DFT results

We ran AM05 on HfTiTa2Si2 (Fmm2) (remark: doubtful: it includes the strain energy of another functional's geometry) and found that its energy of mixing from TiTaSi and HfTaSi in the I4/mmm structure is 11.03 meV/atom.